Computed values

[GGA-PBEsol] Pt2AgSe4 (I41/amd): DOS within ~0.4 eV of EF = 0.443 states/eV per atom
[DFT-LDA] TiMo5N6 (I4/mmm) (remark: doubtful: it includes the strain energy of another functional's geometry): excess enthalpy over a mechanical mixture of Pm-3m MoN and Pm-3m TiN = -34.76 meV atom⁻¹
[rev-vdW-DF2] RuCo2Ni3Al6 (I4mm), neutral Co-on-Ni antisite (site 3 of 3), 24-atom cell: DOS within ~0.4 eV of EF = 0.507 states/eV per atom, spin polarisation near the Fermi level = 2.65 %, total spin moment per cell = 1.444 μB, maximum spin magnetic moment on a single atom = 0.308 μB
[r²SCAN] ordered Cd0.2Hg0.8Te (I-4m2), (100) surface plane, t_film = 9.2 Å: valence band maximum below the vacuum level = 5.19 eV
[rVV10] PbBi2S4 (R-3m), sheet, 2 layers: calculated minimum direct band gap = 0.690 eV
[GGA-PBEsol] IrCo7 (Fm-3m), neutral iridium antisite on the cobalt site (next to 12 Co), simulation box of 32 atoms (remark: doubtful): total spin moment per cell = 41.37 μB
[PBEsol+D3(BJ)] NaGaTe2 (I-42d), substitutional germanium impurity at the gallium site, 1/8 substitution (remark: doubtful: it includes the strain energy of another functional's geometry): substitution energy = 1.36 eV
[rev-vdW-DF2] ZrPtAl (P-62c), Ir substituting for Pt (next to 6 Al and 3 Zr), 1 in 12: DOS within ~0.4 eV of EF = 0.508 states/eV per atom
[r²SCAN] monoclinic gallium(III) sulfide (Cc), substitutional tellurium impurity at the sulfur site (site 2 of 3), 1/18 substitution: lattice constant a = 11.35 Å, b lattice parameter = 6.536 Å, cell parameter along the c axis = 7.064 Å, average of the 2 shortest interatomic distances from the doping site = 2.502 Å, relative change in volume per atom = 2.619 %
[PET-OMat-S (machine-learned potential)] Ni2MnFe (P4/mmm): atomic volume = 11.2 A^3/atom
[r²SCAN] SrAu10Al2 (P-1): lattice constant a = 5.555 Å, b lattice parameter = 6.761 Å, cell parameter along the c axis = 7.716 Å
[r²SCAN] MoPt3 (I4/mmm): formation enthalpy = -0.29 eV atom⁻¹
[r²SCAN] Cd2HgO3 (R-3m), (10-10) surface plane, t_film = 4.9 Å: DOS within ~0.2 eV of EF = 0.222 states/eV per atom
[HSE] IrNiSi (P4/nmm), (001) surface, 11.9 Å film (remark: doubtful: it includes the strain energy of another functional's geometry): E_surf = 2.42 J m⁻²
[PET-OMat-S (machine-learned potential)] NbFe4Rh (F-43m), substitutional manganese impurity at the niobium site, 1/4 substitution: substitution energy = 1.34 eV
[r²SCAN+D3(BJ)] gamma-indium monoselenide (R3m), substitutional tin impurity at the selenium site (site 2 of 2), 1/14 substitution: total spin moment per cell = 0.000 μB, maximum spin magnetic moment on a single atom = 0.000 μB
[GGA-PBEsol] SrY2F8 (C2): G_VRH = 38.13 GPa, Young's modulus (Voigt–Reuss–Hill average) = 100.8 GPa, Poisson's ratio (Hill) = 0.321, vL (polycrystal) = 5.414 km/s, transverse acoustic velocity vT in polycrystalline form = 2.779 km/s
[GGA-PBEsol] Cu2GeSe2Te (Imm2), (100) surface, 8.1 Å film: electron affinity (EA) = 4.72 eV
[HSE] Cs2AuBi (Cmcm), substitutional antimony impurity at the bismuth site, 1/8 substitution: calculated maximum gap around the Fermi energy = 1.383 eV, calculated gap between the highest occupied and lowest unoccupied levels = 1.383 eV
[r²SCAN+rVV10] Tl2CO3 (thallium carbonate) (C2/m), (001) surface plane, t_film = 19.2 Å: E_surf = 0.25 J m⁻²
[HSE12s] ordered V2Ge0.5Si0.5N (P-6m2), (11-20) surface plane, t_film = 4.4 Å: DOS within ~0.2 eV of EF = 0.340 states/eV per atom
[rSCAN] ordered In0.375Ga0.125Al0.5Sb0.125As0.875 (Pm): calculated band gap Eg = 0.41 eV
[r²SCAN] KTmS2 (R-3m): maximum spin magnetic moment on a single atom = 1.893 μB
[HSE] Y3RuAl3Sn2 (P-62m), (10-10) surface plane, t_film = 6.2 Å (remark: doubtful: it includes the strain energy of another functional's geometry): E_surf = 1.22 J m⁻²